Al₃BSb₂As₂ (space group Amm2) by DFT (PBEsol) => G_VRH 36.15 GPa, Hill Young's modulus EH 92.02 GPa, highest zone-center phonon frequency of the computed cell 537.6 cm-1, Al₃BSb₄–Al₃BAs₄ mixing energy (Amm2 endmembers as reference) 38.97 meV per atom, VRH Poisson's ratio 0.273, Vickers hardness HV from an empirical formula 5.459 GPa
Li₃VS₃Se (space group R3m) by MACE-MPA-0 (machine-learned potential) => G_VRH 7.60 GPa, Hill Young's modulus EH 18.94 GPa, elastic stiffness constant C11 23.37 GPa, elastic stiffness constant C12 6.92 GPa, elastic stiffness constant C13 8.56 GPa, elastic stiffness constant C33 17.77 GPa
ZnPd5As (space group P4/mmm) by MACE-MPA-0 (machine-learned potential) => G_VRH 53.65 GPa, Hill Young's modulus EH 142.5 GPa, elastic stiffness constant C11 190.0 GPa, elastic stiffness constant C12 108.1 GPa, elastic stiffness constant C13 113.6 GPa, elastic stiffness constant C33 193.3 GPa
NaIrSe₂ (space group R3m) by PET-OMat-S (machine-learned potential) => G_VRH 24.86 GPa, Hill Young's modulus EH 64.87 GPa, elastic stiffness constant C11 120.8 GPa, elastic stiffness constant C12 43.61 GPa, elastic stiffness constant C13 10.04 GPa, elastic stiffness constant C33 130.8 GPa
PtS₂Cl₂ (space group C2/m) by vdW-DF3-opt2 => G_VRH 23.11 GPa, Hill Young's modulus EH 58.09 GPa, VRH Poisson's ratio 0.257
HfGeSe (space group P4/nmm) by PET-OMAD-S (machine-learned potential) => G_VRH 68.18 GPa, Hill Young's modulus EH 170.4 GPa, elastic stiffness constant C11 184.0 GPa, elastic stiffness constant C12 89.07 GPa, elastic stiffness constant C13 70.46 GPa, elastic stiffness constant C33 193.1 GPa
SrIr₂As₂ (space group I4/mmm) by PET-OMAD-S (machine-learned potential) => G_VRH 26.13 GPa, Hill Young's modulus EH 71.00 GPa, elastic stiffness constant C11 188.7 GPa, elastic stiffness constant C12 77.64 GPa, elastic stiffness constant C13 60.36 GPa, elastic stiffness constant C33 75.51 GPa
Hf₃TaP₄ (space group P3m1) by SevenNet-l3i5 (machine-learned potential) => G_VRH 64.30 GPa, Hill Young's modulus EH 168.9 GPa, elastic stiffness constant C11 205.4 GPa, elastic stiffness constant C12 101.4 GPa, elastic stiffness constant C13 132.5 GPa, elastic stiffness constant C33 229.6 GPa
lead pyroantimonate (space group C2/m) by SOGGA => G_VRH 10.30 GPa, Hill Young's modulus EH 29.67 GPa, VRH Poisson's ratio 0.441, polycrystalline longitudinal sound velocity 3.899 km/s, vt (polycrystal) 1.272 km/s
Ag3Cu2In (space group P-6m2) by PET-OMat-S (machine-learned potential) => G_VRH 27.17 GPa, Hill Young's modulus EH 73.71 GPa, elastic stiffness constant C11 113.7 GPa, elastic stiffness constant C12 72.65 GPa, elastic stiffness constant C13 64.68 GPa, elastic stiffness constant C33 139.5 GPa
GaAlB₂N₄ (space group Amm2) by PET-OMAD-S (machine-learned potential) => G_VRH 167.3 GPa, Hill Young's modulus EH 413.1 GPa, VRH Poisson's ratio 0.235, Vickers hardness HV from an empirical formula 25.26 GPa, polycrystalline longitudinal sound velocity 10.46 km/s, vt (polycrystal) 6.160 km/s
GdScO₂ (space group R3̄m) by MACE-MPA-0 (machine-learned potential) => G_VRH 44.11 GPa, Hill Young's modulus EH 114.2 GPa, elastic stiffness constant C11 144.4 GPa, elastic stiffness constant C12 54.42 GPa, elastic stiffness constant C13 61.74 GPa, elastic stiffness constant C33 197.7 GPa